DFT results

Calculations on the ScBS3(100) surface in #119 (slab thickness = 6.8 Å) with DFT (PBEsol) yield a surface energy of 0.48 J/m2. With DFT (PBE), we obtain for the TiTa2Si6(001) surface in #21 (slab thickness = 13.1 Å) (remark: doubtful: it includes the strain energy of another functional's geometry) a surface energy of 2.43 J/m2. Calculations on the zinc germanium nitride(11-20) surface in #156 (slab thickness = 9.6 Å) with DFT (PBEsol) (remark: doubtful: it includes the strain energy of another functional's geometry) yield a surface energy of 1.20 J/m2. With DFT (PBE), we obtain for the CdAs(001) surface in #61 (slab thickness = 8.2 Å) a surface energy of 0.33 J/m2. In experiments on Co (Fm-3m), the mean surface energy is 2.282 J/m² (high temperature, near melting point). Calculations on the beta-cobalt(110) surface (slab thickness = 7.3 Å) with EAM (force field) yield a surface energy of 2.59 J/m2. With WC, we obtain for the SrPtSi(001) surface in #198 (slab thickness = 12.9 Å) (remark: doubtful: it includes the strain energy of another functional's geometry) a surface energy of 1.39 J/m2. With DFT (PBE), we obtain for the Ni3Sn(0001) surface in #194 (slab thickness = 10.5 Å) (remark: doubtful: it includes the strain energy of another functional's geometry) a surface energy of 1.31 J/m2. Calculations on the Ga4P2AsSb(010) surface in #8 (slab thickness = 10.0 Å) with DFT (LDA) (remark: doubtful: it includes the strain energy of another functional's geometry) yield a surface energy of 0.78 J/m2. Calculations on the AgMg3(0001) surface in #194 (slab thickness = 12.2 Å) with SevenNet-l3i5 (machine-learned potential) yield a surface energy of 0.51 J/m2. With MACE-MPA-0 (machine-learned potential), we obtain for the titanium orthosilicate(110) surface in #109 (slab thickness = 4.4 Å) a surface energy of 0.69 J/m2. Calculations on the Ru2Al3(001) surface in #139 (slab thickness = 7.1 Å) with PET-OMat-S (machine-learned potential) yield a surface energy of 1.21 J/m2. Calculations on the ScCdInO4(11-20) surface in #160 (slab thickness = 7.0 Å) with DFT (PBE) yield a surface energy of 0.89 J/m2.